{"compound": "a-InGaZnO (In:Ga:Zn = 2:1:3)", "system": "O atom (bonded to 1 In, 1 Ga and 1 Zn; 3.30 Å from the defect) at an O vacancy (charge +2; the missing O was bonded to 1 Ga and 3 Zn; nearest metals Zn at 2.3 Å, Zn at 2.4 Å, Zn at 2.6 Å, Ga at 3.0 Å and Zn at 3.4 Å)", "method": "LAK on r²SCAN geometries", "remark": "such values missed their lab check; a learned potential made the glass", "quadrupole coupling C_Q of ¹⁷O [MHz]": 5.26}
{"compound": "Si0.5Ge0.5(100)-(2×1), with one H on each dimer atom", "system": "Al atom (in C2H6Al; bonded to 2 C, and to Si of the surface) of the adsorbed product of the step Si-H* + AlMe3 → Si-AlMe2* + CH4, coverage 0.82 per nm²", "method": "HSE06 ΔSCF on r²SCAN+rVV10 geometries", "remark": "its lab check passed, but had no case like this; one random arrangement of the alloy; its calibration, in a metal, may not carry over; the product may have lower forms", "core-level Al 2p3/2 binding energy (from the vacuum level of the adsorbate-free surface, calibrated to one measured line) [eV]": 77.99}
{"compound": "clean Mo(110) surface", "system": "surface Mo atom (bonded to 10 Mo, and to N of the adsorbate; 0.1 Å above the adsorbate-free surface's top heavy atom) beside intact adsorbed HNEtMe, adsorbed at a surface density of 0.89 × 10¹⁴ per cm²", "method": "r²SCAN ΔSCF on r²SCAN+rVV10 geometries", "remark": "its lab check passed, but had no case like this", "core-level Mo 3d5/2 binding energy (from the Fermi level, calibrated to one measured line) [eV]": 227.84, "core-level Mo 3d5/2 binding-energy shift (relative to the substrate's own line) [eV]": -0.06, "initial-state part of the Mo 3d5/2 shift (relative to the substrate's own line) [eV]": 0.10, "final-state (screening) part of the Mo 3d5/2 shift (relative to the substrate's own line) [eV]": -0.16}
{"compound": "amorphous Hf2Si2O5N2", "system": "reaction Si-O + H2 → Si-H + H-O of one molecule with one Si-O bond, at one 1.64 Å bond picked for a low transition state, with the attacked Si bonded to 3 O and 1 N, and the leaving O to 1 Si and 2 Hf at angles of 90° and 138° to the bond", "method": "r²SCAN+rVV10", "remark": "barely checked against measurements; a learned potential made the glass; other bonds change too; probably about 0.2 eV too low, to judge by coupled cluster on molecules; the search is unsure in glasses with a metal; the attacked bond doesn't fully break", "transition-state energy (relative to the free gas and the empty glass) [eV]": 1.42, "activation barrier (from the molecule's lowest state beside the bond) [eV]": 1.43}
{"compound": "clean AlN(10-10)", "system": "reaction NH3(g) → NH2* + H* (dissociative adsorption; NH2 goes to the Al atom and H to the N atom) at two top atoms that face each other across a trough (bare Al and bare N), 1.23 nm² cell", "method": "rev-vdW-DF2//r²SCAN+rVV10", "remark": "r2SCAN+rVV10 missed its lab check on barriers", "activation barrier (from the adsorbed state) [eV]": 0.14, "transition-state energy (relative to the separated reactants) [eV]": -1.68, "reverse barrier [eV]": 0.25}
{"compound": "NaCl-type AlN with 4.17% B and 4.17% Lu substitution on the cation sublattice", "system": "zero stress, one Al44B2Lu2N48 special quasirandom structure (SQS)", "method": "LDA", "remark": "the same calculation in r2SCAN+rVV10 missed its lab check", "energy relative to the wurtzite phase [meV per formula unit]": 244.4}
{"compound": "F adsorbed on clean Rh(100), coverage 20.9 nm⁻²", "system": "reaction 1/2 F2(g) → F(surface), 1.15 nm² supercell", "method": "rev-vdW-DF2//r²SCAN+rVV10", "remark": "r2SCAN+rVV10 missed its lab check; a rebuilt layer, which a real surface needn't reach; its electronic state is in doubt; r2SCAN+rVV10's magnetism here may be an artefact", "mean reaction energy (from zero up to this coverage) [eV]": -2.26, "mean reaction energy (from 13.9 per nm² up to this coverage) [eV]": -1.81}
{"compound": "Cl/Ge(100)-(2×1) with Cl-Ge-Ge-Cl dimers", "system": "etch step (*Ge)2GeCl2 + H2O(g) → (*Ge)GeCl2(OH) + *GeH (H2O breaking the Ge-Ge back bond; once the site has reacted with 1 Cl2), cell area 1.28 nm²", "method": "HSE06-D3(BJ)//r²SCAN+rVV10 with a ωB97M-V cluster correction", "remark": "r2SCAN+rVV10 missed its lab check on barriers; a higher saddle may lie on the way; includes the strain of a crowded layer; the saddle covers only a later part of the step", "activation barrier (from the adsorbed state) [eV]": 0.71, "transition-state energy (relative to the separated reactants) [eV]": 0.32, "overall barrier (largest rise from any state to a later one) [eV]": 0.71}
{"compound": "Si(100)-(2×1), with one H on each dimer atom", "system": "band of the C-C stretch of CH3 bonded to C (mixed with the rock of CH3 bonded to C; bend of CH bonded to two C and Ru; the lower in wavenumber of 2 such; one mode per cell) at the reacting site after the step Si-H* + Ru(EtCp)(dmpd) → Si-Ru(EtCp)* + Hdmpd (dmpd = 2,4-dimethylpentadienyl), 1.2 nm² cell", "method": "PBEsol", "remark": "not checked against measurements; the product may have lower forms; rough, from few k-points", "infrared intensity (per cell, summed over both in-plane directions) [km/mol]": 2.3}
{"compound": "Al substituting for Si at the tetragonal MoSi2(110)/Ta-terminated WC-type TaN(0001) coincidence interface", "system": "substituting at the Si site of greatest compression, areal density one solute per 0.71 nm², 4:9 cell matching, rotation angle 0.1°, TaN in-plane strains of 2.8% and 2.5%", "method": "r2SCAN", "remark": "not checked against measurements; an idealized interface, with no sites tried inside the TaN", "segregation energy from a substitutional site in bulk MoSi2 (negative if bound) [eV]": 0.02}
{"compound": "β-Si3N4(0001) with 6.0 NH2/nm² and 6.0 NH/nm²", "system": "band of the antisymmetric N-H stretch of NH2 bonded to Mo (mixed with the antisymmetric N-H stretch of weakly hydrogen-bonded NH2 bonded to Si; one mode per cell) at the reacting site after the step N-MoF5* + NH3 → N-MoF4(NH2)* + HF (earlier: MoF6 binds at N-H and loses F as HF; one surface proton had also moved), 1.5 nm² surface cell", "method": "PBEsol", "remark": "the product may have lower forms", "mean length of the stretching bonds [Å]": 1.021}
{"compound": "substitutional As at a site 0.3 Å below the Ru(10-11) surface", "method": "rev-vdW-DF2", "height of As above the clean surface's top atoms [Å]": -0.10, "displacement of As from the lattice site [Å]": 0.19, "distance from As to the nearest Ru [Å]": 2.65, "Bader charge of As [e]": -0.14, "largest displacement of a host atom [Å]": 0.06}
{"compound": "amorphous form of InGaZnO4", "system": "O atom (bonded to 2 In and 2 Zn; 2.94 Å from the defect) at an O vacancy with one H 2.4 Å away (charge -1; as H on metal; the missing O was bonded to 3 In and 1 Ga; the metals nearest to the vacant site are Ga at 1.4 Å, In at 1.9 Å, In at 2.1 Å, In at 2.5 Å and Ga at 3.4 Å)", "method": "r2SCAN", "remark": "not checked against measurements; a learned potential made the glass; it may ionize in a larger cell; metals trap two of the electrons, and in HSE06 such forms are almost never as stable as charge +1; without the cell's charged background, about 0.2 eV higher per unit of positive charge; with the core hole its sign may differ", "initial-state O 1s binding-energy shift (relative to its element's mean in the defect-free film) [eV]": -0.70, "initial-state O 1s binding-energy shift (relative to the same atom without the defect) [eV]": -0.14}
{"compound": "P63mc phase of ZnO incorporating 1.2×10²¹ P atoms per cm³ in place of 2.78% of its Zn atoms", "system": "neutral dopant superlattice, lattice fixed at the undoped r2SCAN value, Cs site, without SOC", "method": "LAK on r²SCAN geometries", "remark": "not checked against measurements; another form is close in energy, and other methods may prefer it", "shift of the valence band edge on doping (aligned at the host's cores) [eV]": 0.007, "spectral weight kept by the valence band edge [%]": 69, "share of the valence band edge on P [%]": 0.0, "shift of the conduction band edge on doping (aligned at the host's cores) [eV]": 0.254, "spectral weight kept by the conduction band edge [%]": 76, "share of the conduction band edge on P [%]": 8.6}
{"compound": "am-HfO2 with a surface OH concentration of 6.7 per nm²", "system": "C atom (in C4H12HfN2; bonded to 3 H and N; one of 4 alike) of the adsorbed product of the step O-H* + O-Hf(NMe2)3* → (O)2Hf(NMe2)2* + HNMe2 (earlier: Hf(NMe2)4 binds at O-H and loses NMe2 as HNMe2), adsorbed at a surface density of 0.84 × 10¹⁴ per cm²", "method": "r²SCAN ΔSCF on r²SCAN+rVV10 geometries", "remark": "its lab check passed, but had no case like this; one small patch, and a learned potential made the glass; the product may have lower forms", "core-level C 1s binding energy (from the vacuum level of the adsorbate-free surface, calibrated to one measured line) [eV]": 289.62}
{"compound": "hydroxylated monoclinic ZrO2(-111), with 4.5 bridging OH per nm²", "system": "surface Zr atom (bonded to 6 O, and to N of the adsorbate; 1.3 Å below the adsorbate-free surface's top heavy atom) beside intact adsorbed SiH(NMe2)3, coverage 0.75 per nm²", "method": "r²SCAN ΔSCF on r²SCAN+rVV10 geometries", "remark": "its lab check passed, but had no case like this; its calibration, in a metal, may not carry over; a bond of the surface opens; less sure for a transition metal in a compound", "core-level Zr 3d5/2 binding energy (from the vacuum level of the adsorbate-free surface, calibrated to one measured line) [eV]": 186.30}
{"compound": "alpha-Al2O3", "space_group": "R-3c", "system": "Y on Al's site next to interstitial H, charge 0, spin 1/2, about C1 symmetry, nucleus: H with 2 Al at 1.91 to 2.00 Å and 6 O at 2.00 to 2.11 Å, part of the defect and with the most spin", "method": "r²SCAN on HSE06 geometries", "remark": "this charge is never the stable one", "isotropic ¹H hyperfine coupling a [MHz]": 1439, "axial ¹H hyperfine coupling b (A∥ = a + 2b) [MHz]": 7.61, "net spin on the atom (in its Voronoi cell) [electrons]": 0.656}
{"compound": "amorphous In-Ga-Zn oxide (In:Ga:Zn = 3:2:1)", "system": "In atom (bonded to 5 O; 3.50 Å from the defect) at an O vacancy (charge 0; the missing O was bonded to 3 In; nearest metals In at 1.9 Å, In at 1.9 Å, In at 2.5 Å, In at 3.0 Å and Ga at 3.4 Å)", "method": "LAK on r²SCAN geometries", "remark": "such values missed their lab check, which had only other elements; a learned potential made the glass", "quadrupole coupling C_Q of ¹¹⁵In [MHz]": 113}
{"compound": "bare Al(111) surface", "system": "ordered monolayer of the alcohol C8H18O (R-OH → RO* + ½ H2, R = octyl), grafting density 4.84 molecules/nm², 1 per simulation cell", "method": "optB88-vdW on rev-vdW-DF2 geometries", "remark": "this kind of calculation missed its lab check; such changes were mostly too negative; noisy by about 0.05 eV; a thicker slab binds a little more weakly", "change in work function on coating [eV]": -2.22}
{"compound": "wurtzite GaN", "space_group": "P6_3mc", "system": "Cd-for-Ga substitution, charge 0, spin 1/2, about Cs symmetry, nucleus: Ga with 4 N at 1.93 to 1.94 Å, 1.94 Å from the atom with the most spin, mean of 2 alike", "method": "PBEsol on HSE06 geometries", "remark": "the isotropic part lacks core polarization", "isotropic ⁶⁹Ga hyperfine coupling a [MHz]": -46.1, "axial ⁶⁹Ga hyperfine coupling b (A∥ = a + 2b) [MHz]": 1.88}
{"compound": "P diffusion along the coincidence interface between Ru (0001) and the Ti-terminated (111) face of TiN", "system": "commensurate 16:13 interface supercell, rotated 13.9°, TiN strained 0.3%/0.3%", "method": "RPBE", "remark": "the same calculation in r2SCAN missed its lab check; an idealized interface", "activation energy including any defect formation (along [2-1-10]) [eV]": 3.36, "activation energy including any defect formation (along [01-10]) [eV]": 3.36, "activation energy in the easiest direction minus the bulk's [eV]": 0.00, "activation energy in the easiest direction minus the bulk's, plus the segregation energy [eV]": -1.30}
{"compound": "HfZrO4", "space_group": "Pc", "system": "defect pair of an Y-for-Zr substitution and a N-for-O substitution, polar orthorhombic phase, Hf and Zr in alternate (001) planes, charge +1, at a 3-fold site of O, C1 symmetry, atom: the defect's N, with 1 O, 2 Hf and 1 Y as neighbours", "method": "r2SCAN", "on-site force constant (stiffest axis, with all other atoms held) [eV/Å²]": 34.7, "on-site force constant (middle axis, with all other atoms held) [eV/Å²]": 17.1, "on-site force constant (softest axis, with all other atoms held) [eV/Å²]": 6.14}
{"compound": "a-In-Ga-O (cation ratio In:Ga = 2:1)", "system": "Ga atom (neighbours O at 1.83, 1.86, 1.86, 2.02 and 2.34 Å; nearest metal In at 3.11 Å; 3.08 Å from the defect) at interstitial H (charge +1; as a hydroxyl; nearest metals Ga at 2.4 Å, In at 2.6 Å, Ga at 2.8 Å, Ga at 2.9 Å and In at 3.0 Å)", "method": "r²SCAN ΔSCF", "remark": "not checked against measurements; a learned potential made the glass; without the cell's charged background, about 0.2 eV higher per unit of positive charge", "core-level Ga 2p binding-energy shift (relative to its element's mean in the defect-free film) [eV]": 0.23}
{"compound": "the aqueous cleavage of the Si-N bond of SiF3-NHCH3 (a cluster model of SiCN) by acid hydrolysis with H3O⁺", "system": "3 further explicit waters, etchant at 1 mol/L, associative path", "method": "ωB97M-V/SMD//B3LYP-D4", "remark": "this method missed its lab check; the change with temperature is unreliable; probably too high, as the hydronium must stay beside the bond; ωB97M-V's Si-N barriers are far below those from measured etch rates", "Gibbs energy barrier at 80 °C (largest rise from the reactants or any minimum reached first, even off the path) [kJ/mol]": 64.8, "log10 of the Eyring rate per bond in s⁻¹ (80 °C, 1 mol/L of etchant)": 3.3, "Gibbs energy barrier at 160 °C (largest rise from the reactants or any minimum reached first, even off the path) [kJ/mol]": 69.7, "log10 of the Eyring rate per bond in s⁻¹ (160 °C, 1 mol/L of etchant)": 4.5}